Simulation summary

With DFT (LDA), we obtain for TiZnO2Cl2 [Pmm2] (remark: doubtful) an electron effective mass m* of 1.03 mₑ. With RPBE, we obtain for Hf3GeSi2N8 [Pm] an electron effective mass m* of 0.40 mₑ.